DFT results

With r2SCAN meta-GGA, we obtain for orthorhombic SrNi<sub>2</sub>P<sub>4</sub> (Fddd) a mass per unit volume of 4.68 g/cm3, an energy above the lowest-energy combination of other phases of -27 meV/atom, a cohesion energy of 4.25 eV/atom and a DOS at the Fermi level of 0.34 per eV per atom.

With r2SCAN+U, we obtain for monoclinic Li<sub>5</sub>VO<sub>2</sub>F<sub>4</sub> (C2/m) a mass per unit volume of 3.21 g/cm3 and an energy above the lowest-energy combination of other phases of 4 meV/atom.

When Na2SnF6 (tetragonal) is measured, the density is 3.64 g/cm³. Calculations on tetragonal Na<sub>2</sub>SnF<sub>6</sub> (P4<sub>2</sub>/mnm) with r2SCAN+rVV10 yield a mass per unit volume of 3.69 g/cm3, an energy above the lowest-energy combination of other phases of -61 meV/atom and a cohesion energy of 4.20 eV/atom.

Calculations on tetragonal LaRuPO (P4/nmm) with r2SCAN meta-GGA yield a mass per unit volume of 6.84 g/cm3, an energy above the lowest-energy combination of other phases of -132 meV/atom, a cohesion energy of 6.37 eV/atom and a DOS at the Fermi level of 0.30 per eV per atom.

With DFT (PBEsol), we obtain for TaIrZn (Cmcm) a mass per unit volume of 15.71 g/cm3 and a DOS at the Fermi level of 0.45 per eV per atom.

With r2SCAN meta-GGA, we obtain for orthorhombic NaNb<sub>3</sub>B<sub>8</sub> (Fmmm) a mass per unit volume of 5.77 g/cm3, a cohesion energy of 6.40 eV/atom and a DOS at the Fermi level of 0.14 per eV per atom.

Calculations on hexagonal K<sub>3</sub>Au<sub>2</sub>Tl<sub>3</sub> (P-62m) with r2SCAN+rVV10 yield a mass per unit volume of 7.31 g/cm3, a cohesion energy of 2.33 eV/atom and a DOS at the Fermi level of 0.588 per eV per atom.

Experiment gives YSb (Fm-3m) a density of 5.97 g/cm³ (298 K). Calculations on hexagonal YSb (P6<sub>3</sub>/mmc) with r2SCAN meta-GGA yield a mass per unit volume of 5.75 g/cm3 and a DOS at the Fermi level of 0.098 per eV per atom.